Calculated properties

- RaMn(AsO4)2 [C2/m]: r²SCAN+U shifted to the HSE06 gap refractive index at 589 nm (at 26° from a) 1.96, refractive index at 589 nm (along b) 1.98, refractive index at 589 nm (at 21° from c) 2.00